Computed values

At the TM level, a sheet of HfSTe (P3m1) (1 layer) shows an electron affinity of 4.63 eV.

At the r2SCAN meta-GGA level, neutral As on the P site in AsP3 (#146) (36-atom simulation cell) shows a mean outward shift of the defect site's first shell of neighbours of 0.072 Å and a largest shift of a host atom of 0.086 Å.

According to HSE06 hybrid DFT, the (10-10) surface of HfIrIn (#189) (thickness t = 22.1 Å) has a computed band gap of 0.00 eV.

According to r2SCAN meta-GGA, the (10-10) surface of tungsten tetraboride (#194) (thickness t = 7.6 Å) has a surface energy of 2.96 J/m².